{"formula": "MoCl adsorbed on Mo(111)", "xc": "rev-vdW-DF2", "d_min(Mo_ads-Mo_surf) [Å]": 2.46, "smallest bond length between Cl of the adsorbate and Mo of the surface [Å]": 2.50, "intra-adsorbate Mo–Cl bond length [Å]": 2.46}